{"formula": "zinc-blende boron nitride", "case": "substitutional chromium on the boron site (Cr_B), charge +1, spin 1, about Td symmetry, nucleus: B with 4 N at 1.55 to 1.57 Å, 4.44 Å from the atom with the most spin, mean of 12 alike", "xc": "HSE06 hybrid DFT", "e²qQ/h for ¹¹B [MHz]": -0.17, "integrated spin magnetization in the atom's Voronoi volume [electrons]": 0.000}